Formula, Case, Functional, Remark, Result
amorphous Ga-Zn oxide (Ga:Zn = 1:5), "O atom (bonded to 4 Zn; 3.33 Å from the defect) at interstitial H (charge +1; as a hydroxyl; nearest metals Zn at 2.3 Å, Zn at 2.4 Å, Zn at 2.5 Å, Zn at 2.7 Å and Zn at 3.0 Å)", LAK on r2SCAN geometries, such values missed their lab check; a learned potential made the glass, electric quadrupole coupling constant C_Q of the O-17 nucleus -1.24 MHz
amorphous In-Ga-Zn oxide (In:Ga:Zn = 1:1:4), "O atom (bonded to 1 Ga and 3 Zn; 3.02 Å from the defect) at an O vacancy (charge +2; the missing O was bonded to 1 In, 1 Ga and 1 Zn; nearest metals Ga at 1.9 Å, In at 2.1 Å, Zn at 2.3 Å, Zn at 3.2 Å and Zn at 3.3 Å)", LAK on r2SCAN geometries, such values missed their lab check; a learned potential made the glass; includes a lasting rearrangement of the glass, electric quadrupole coupling constant C_Q of the O-17 nucleus 1.96 MHz
amorphous In-Zn mixed oxide with a molar In-to-Zn ratio of 1:3, "O atom (bonded to 4 Zn; 3.73 Å from the defect) at interstitial H (charge -1; as H on metal; nearest metals Zn at 1.7 Å, Zn at 1.7 Å, Zn at 2.5 Å, Zn at 2.7 Å and Zn at 2.8 Å)", r2SCAN meta-GGA, such values missed their lab check; a learned potential made the glass; usually not the lowest form at this charge, electric quadrupole coupling constant C_Q of the O-17 nucleus 1.51 MHz; EFG asymmetry parameter η 0.45
amorphous In-Ga-Zn oxide (In:Ga:Zn = 1:2:1), "O atom (bonded to 1 In and 2 Zn; to 2 In and 1 Zn without the defect; 3.48 Å from the defect) at an O vacancy holding one H (charge -1; as H on metal; the missing O was bonded to 1 Ga and 3 Zn; nearest metals Zn at 1.7 Å, Zn at 1.8 Å, Zn at 2.3 Å, Ga at 2.8 Å and In at 3.5 Å)", r2SCAN meta-GGA, "such values missed their lab check; a learned potential made the glass; metals trap two of the electrons, and in HSE06 such forms are almost never as stable as charge +1", electric quadrupole coupling constant C_Q of the O-17 nucleus 5.68 MHz; EFG asymmetry parameter η 0.61
amorphous InGaZnO4, "O atom (bonded to 2 In and 1 Ga; 3.02 Å from the defect) at an O vacancy holding one H (charge +1; as H on metal; the missing O was bonded to 3 In and 1 Zn; nearest metals Zn at 1.9 Å, In at 2.0 Å, In at 2.4 Å, In at 2.4 Å and Ga at 3.5 Å)", HSE06 on r2SCAN geometries, such values missed their lab check; a learned potential made the glass, electric quadrupole coupling constant C_Q of the O-17 nucleus 5.90 MHz
amorphous Ga2O3, "O atom (bonded to 3 Ga at 1.82 to 1.95 Å) (the higher in coupling of 2 such), defect-free, quenched sample 2", HSE06 on r2SCAN geometries, such values missed their lab check; a learned potential made the glass, electric quadrupole coupling constant C_Q of the O-17 nucleus 6.03 MHz
amorphous In-Ga-Zn oxide (In:Ga:Zn = 1:1:2), "O atom (bonded to 1 Ga and 2 Zn; 1.86 Å from the defect) at an O vacancy holding two H (charge +2; as one H on metal and a hydroxyl; the missing O was bonded to 2 In and 2 Zn; nearest metals Zn at 1.8 Å, In at 2.1 Å, In at 2.4 Å, Zn at 3.0 Å and Ga at 3.4 Å)", HSE06 on r2SCAN geometries, such values missed their lab check; a learned potential made the glass, electric quadrupole coupling constant C_Q of the O-17 nucleus 5.60 MHz
amorphous In-Ga-Zn oxide (In:Ga:Zn = 4:2:3), "O atom (bonded to 2 In and 1 Zn at 1.88 to 2.14 Å), defect-free, quenched sample 5", r2SCAN meta-GGA, such values missed their lab check; a learned potential made the glass, electric quadrupole coupling constant C_Q of the O-17 nucleus 4.89 MHz; EFG asymmetry parameter η 0.51
amorphous In-Ga-Zn oxide (In:Ga:Zn = 10:1:1), "O atom (bonded to 3 In and 1 Ga; to 2 In, 1 Ga and 1 Zn without the defect; 3.64 Å from the defect) at an O vacancy (charge 0; the missing O was bonded to 2 In and 1 Ga; nearest metals In at 1.7 Å, In at 1.8 Å, Ga at 2.2 Å, In at 3.6 Å and Zn at 3.8 Å)", HSE06 on r2SCAN geometries, such values missed their lab check; a learned potential made the glass; it may ionize in a larger cell, electric quadrupole coupling constant C_Q of the O-17 nucleus 1.89 MHz
amorphous Ga-Zn mixed oxide with a molar Ga-to-Zn ratio of 1:1, "O atom (bonded to 2 Ga and 2 Zn; 3.90 Å from the defect) at interstitial H (charge -1; as a hydroxyl; nearest metals Ga at 2.2 Å, Ga at 2.4 Å, Zn at 2.4 Å, Zn at 2.6 Å and Zn at 2.7 Å)", r2SCAN meta-GGA, "such values missed their lab check; a learned potential made the glass; metals trap two of the electrons, and in HSE06 such forms are almost never as stable as charge +1; includes a lasting rearrangement of the glass; the sign means little, as η is near 1", electric quadrupole coupling constant C_Q of the O-17 nucleus 2.66 MHz; EFG asymmetry parameter η 0.94
amorphous In-Ga-Zn-O (In:Ga:Zn = 1:3:6), "O atom (neighbours Zn at 1.91 Å (which has 3 O), Ga at 1.93 Å (4 O), Zn at 1.99 Å (4 O), Zn at 2.17 Å (4 O); 2.67 Å from the defect) at an O vacancy (charge 0; the missing O was bonded to 1 Ga and 3 Zn; nearest metals Zn at 1.5 Å, Ga at 1.5 Å, Zn at 2.0 Å, Zn at 2.3 Å and Zn at 3.4 Å)", HSE06 on r2SCAN geometries, such values missed their lab check; a learned potential made the glass, electric quadrupole coupling constant C_Q of the O-17 nucleus 3.79 MHz; EFG asymmetry parameter η 0.38
amorphous In-Ga-Zn-O (In:Ga:Zn = 3:1:2), "O atom (bonded to 1 In, 1 Ga and 2 Zn at 1.91 to 2.14 Å), sample 6, generated by quenching, no defect introduced", r2SCAN meta-GGA, such values missed their lab check; a learned potential made the glass, electric quadrupole coupling constant C_Q of the O-17 nucleus 3.14 MHz; EFG asymmetry parameter η 0.29
amorphous In-Ga-Zn-O (In:Ga:Zn = 2:1:2), "O atom (bonded to 2 In and 2 Zn; 3.47 Å from the defect) at an O vacancy holding two H (charge 0; as two H on metals; the missing O was bonded to 3 In and 1 Ga; nearest metals Ga at 1.9 Å, In at 2.3 Å, In at 2.6 Å, In at 2.6 Å and Ga at 3.3 Å)", HSE06 on r2SCAN geometries, such values missed their lab check; a learned potential made the glass, electric quadrupole coupling constant C_Q of the O-17 nucleus -2.43 MHz
amorphous Ga-Zn mixed oxide with a molar Ga-to-Zn ratio of 1:2, "O atom (bonded to 2 Ga and 1 Zn at 1.88 to 2.03 Å), sample 2, generated by quenching, no defect introduced", r2SCAN meta-GGA, such values missed their lab check; a learned potential made the glass, electric quadrupole coupling constant C_Q of the O-17 nucleus 5.77 MHz; EFG asymmetry parameter η 0.48
amorphous In-Ga-Zn-O (In:Ga:Zn = 3:1:1), "O atom (bonded to 2 In and 1 Ga; 2.41 Å from the defect) at interstitial H (charge -1; as a hydroxyl; nearest metals Ga at 2.3 Å, In at 2.5 Å, In at 2.5 Å, In at 2.8 Å and Ga at 2.9 Å)", HSE06 on r2SCAN geometries, "such values missed their lab check; a learned potential made the glass; it may ionize in a larger cell; metals trap two of the electrons, and in HSE06 such forms are almost never as stable as charge +1; includes a lasting rearrangement of the glass; the sign means little, as η is near 1", electric quadrupole coupling constant C_Q of the O-17 nucleus -5.21 MHz
amorphous In-Ga-Zn oxide (In:Ga:Zn = 1:3:2), "O atom (bonded to 3 Ga at 1.84 to 1.88 Å), defect-free, quenched sample 7", r2SCAN meta-GGA, such values missed their lab check; a learned potential made the glass, electric quadrupole coupling constant C_Q of the O-17 nucleus 6.07 MHz; EFG asymmetry parameter η 0.21